Computed values

trigonal Ti₃TeO₅ (P31m) / r2SCAN+D3(BJ)-ATM / volume: 17 Å³/atom
KTlBa2Br6 (R3) / r²SCAN / volume: 43 Å³/atom
hexagonal ScNiGa (P6₃/mmc) / SG4 / volume: 15 Å³/atom
Hg4STe3 (P3m1) / HSE06 / volume: 33 Å³/atom
tetragonal Na₂CuSbS₄ (I4̄2m) / r²SCAN / volume: 24 Å³/atom
GaAl4N5 (Imm2), -0.5% uniaxial strain along [100] / SG4 / volume: 11 Å³/atom
hexagonal ZrAuHg₄ (P6/mmm) / r²SCAN / volume: 21 Å³/atom
MgHg3S2Te2 (R3m), +2% biaxial strain in the (0001) plane / HSE06 / volume: 31 Å³/atom
tetragonal Sr₂Zn₃Al₅ (P4̄m2) / WC / volume: 21 Å³/atom
monoclinic TiReSn₂S₈ (C2/m) / r²SCAN / volume: 22 Å³/atom
hexagonal NbCu (P6₃/mmc) / GGA-PBEsol / volume: 16 Å³/atom
cubic Cs₂PbBr₆ (Fm3̄m) / r2SCANh / volume: 37 Å³/atom